Rh₄IrZn intermetallic (space group Pmmm, orthorhombic) / r2SCAN / mean ε2 over 800–2500 nm (interband only, no Drude term) 101
CePd₆Cd intermetallic (space group P4/mmm, tetragonal) / r2SCAN / mean ε2 over 800–2500 nm (interband only, no Drude term) 31